Q: What does r²SCAN give for Au substituting for Y (site 1 of 3) in monoclinic yttrium sesquioxide (x_Au = 8.33%)?
A: The a-axis lattice constant is 14.05 Å, the unit cell dimension b is 3.507 Å, the unit-cell edge length c is 8.605 Å, the ⟨d$_{NN}$⟩ (dopant site, 7-fold coordination) is 2.496 Å and the volumetric strain based on volume per atom is 1.497 %.

Q: What does PET-OMat-S+D3(BJ) (machine-learned potential) give for CdHg6SeS6 in Imm2?
A: The Voigt–Reuss–Hill shear modulus is 15.79 GPa, the VRH-averaged elastic modulus E is 43.22 GPa, the maximum phonon frequency at Γ (simulation cell) is 280.3 1/cm, the Poisson's ratio (Voigt–Reuss–Hill average) is 0.369, the polycrystalline longitudinal sound velocity is 3.258 km/s and the speed of sound (shear waves, polycrystal) is 1.485 km/s.

Task: estimate the WC result for AgAl$_{4}$InSe$_{8}$ in P-42m.
Answer: formation enthalpy -0.71 eV/atom

Q: What does GGA-PBEsol give for NbV$_{4}$Fe$_{5}$ in P4/mmm?
A: The calculated band gap is 0.00 eV.

Task: estimate the HSE result for NbV$_{4}$Pt$_{5}$ (101) in P4/mmm (10.7 Å thick layer).
Answer: calculated band gap 0.00 eV

Q: What does LDA give for SrAl$_{2}$Ge$_{2}$O$_{8}$ in P-3 (remark: doubtful: it includes the strain energy of another functional's geometry)?
A: The formation enthalpy is -2.67 eV/atom.

Q: What does HSE give for Rh$_{5}$Pt$_{4}$ (001) in I4/mmm (3.8 Å thick layer)?
A: The electron work function is 5.58 eV.

Task: estimate the HSE result for a neutral Sb monovacancy in NpSbSe in P4/nmm (calculated in a cell of 24 atoms).
Answer: density of states within about 0.4 eV of the Fermi energy 0.168 states/eV per atom, spin polarization near the Fermi level 31.18 %, net spin magnetisation per cell 31.05 μ_B and largest local magnetic moment (spin contribution) 3.674 μ_B

Q: What does r2SCAN-L give for ScPtGaAl in Cmc2$_{1}$ (remark: doubtful: it includes the strain energy of another functional's geometry)?
A: The formation enthalpy is -0.92 eV/atom.

Q: What does vdW-DF-cx give for Ta substituting for Pb in PbO2 in Pnma (1 in 8)?
A: The density of states within about 0.4 eV of the Fermi energy is 0.093 states/eV per atom.

Q: What does optB88-vdW give for a neutral Ca monovacancy (site 2 of 2) in Sr$_{2}$Ca$_{2}$Au in C2/m (calculated in a cell of 30 atoms) (remark: doubtful: a label or description may not fit the structure that was computed)?
A: The density of states within about 0.4 eV of the Fermi energy is 0.945 states/eV per atom.

Task: estimate the LDA result for S substituting for Cl in KClF$_{6}$ in R-3 (1 out of 4) (remark: doubtful: the cell's symmetry or starting geometry may have kept it from a lower structure).
Answer: calculated max. energy gap near E$_{F}$ 2.835 eV and calculated energy of the lowest unoccupied state relative to the highest occupied state 0.000 eV

Q: What does r²SCAN give for W2Mo in Cmcm?
A: The mean atomic volume is 15.9 A^3/atom.

Q: What does LDA give for Y$_{4}$BiP$_{3}$S$_{4}$ in I-42m (remark: doubtful: it includes the strain energy of another functional's geometry)?
A: The mixing enthalpy with respect to P4/nmm YBiS and P4/nmm YPS is 11.49 meV per atom.

Q: What does LDA give for K$_{2}$SrCd$_{2}$O$_{4}$ (010) in C2/m (3.7 Å thick layer)?
A: The conduction band minimum below the vacuum level is 2.04 eV.

Task: estimate the rev-vdW-DF2 result for Nb6ON5 in I4/mmm (remark: doubtful: it includes the strain energy of another functional's geometry).
Answer: mixing enthalpy with respect to Pm-3m NbO and Pm-3m NbN -56.63 meV per atom

Q: What does HSE give for the (100) surface of TaMo3 in P4/nmm (9.5 Å film)?
A: The electron work function is 3.91 eV.

Task: estimate the PBEsol+DMFT result for Fe$_{7}$Co$_{2}$ (10-10) in P-3m1 (3.4 Å thick layer).
Answer: max. long-lived d moment (PM state) 2.666 μ_B and largest unscreened (instantaneous) d-shell local moment 2.842 μ_B

Q: What does PET-OMat-S (machine-learned potential) give for Rb$_{2}$ReBr$_{6}$ in Fm-3m (remark: not the ground state)?
A: The polycrystalline longitudinal sound velocity is 1.896 km/s, the speed of sound (shear waves, polycrystal) is 1.017 km/s and the θ$_{D}$ from elastic constants is 103.0 K.

Q: What does LDA give for Yb$_{2}$PdPt$_{5}$ in I4/mmm?
A: The mean atomic volume is 15.5 A^3/atom.

Q: What does GGA-PBEsol give for Nb$_{4}$InC$_{2}$Bi in P-6m2?
A: The density of states within about 0.2 eV of the Fermi energy is 0.473 states/eV per atom, the Voigt–Reuss–Hill shear modulus is 72.46 GPa, the VRH-averaged elastic modulus E is 189.8 GPa, the single-crystal elastic constant C11 is 266.9 GPa, the single-crystal elastic constant C12 is 108.9 GPa and the single-crystal elastic constant C13 is 128.7 GPa.

Q: What does sX-LDA give for the (110) face of PbZrF$_{6}$ (lead hexafluorozirconate) in Cmme (15.6 Å thick layer)?
A: The calculated E$_{g}$ (direct) is 6.617 eV.

Q: What does HISS give for Cd$_{4}$HgSeTe$_{4}$ (010) in Cm (9.1 Å thick layer)?
A: The ionisation energy is 5.99 eV.

Task: estimate the r²SCAN result for the (001) face of YP$_{5}$ (yttrium pentaphosphide) in P2$_{1}$/m (10.3 Å thick layer).
Answer: calculated band gap 0.00 eV